First-principles data

When MnPt15In4 in P4/mmm, #123 is calculated with r²SCAN, the mean Bader charge (Mn) is 1.13 e, the mean Bader charge (Pt) is -0.38 e and the mean Bader charge (In) is 1.15 e.

We ran r²SCAN on Y3Zr2Zn3 in Immm, #71 and found that its mean Bader charge (Y) is 1.42 e, its mean Bader charge (Zr) is 0.04 e and its mean Bader charge (Zn) is -1.45 e.